{"compound": "low-density amorphous InGaZnO4 (5.24 g/cm³)", "system": "Ga atom (neighbours O at 1.80, 1.84, 1.85 and 1.86 Å; nearest metal In at 2.97 Å; 4.5 Å from the defect) at an O vacancy holding one H (charge 0; as H on metal; the missing O was bonded to 2 Ga and 1 Zn; nearest metals Zn at 1.6 Å, Ga at 1.9 Å, Ga at 2.7 Å, Zn at 2.8 Å and Zn at 3.6 Å)", "method": "LAK on r²SCAN geometries", "remark": "not checked against measurements; a learned potential made the glass; the isotropic part lacks core polarization; this form is never the stable one in HSE06", "Ga-69 isotropic HFCC [MHz]": 49.7, "smallest-magnitude ⁶⁹Ga A-tensor principal value [MHz]": 47.0, "gallium-69 principal hyperfine parameter A of intermediate magnitude [MHz]": 47.2, "⁶⁹Ga hyperfine coupling A_zz (largest-magnitude principal value) [MHz]": 55.1}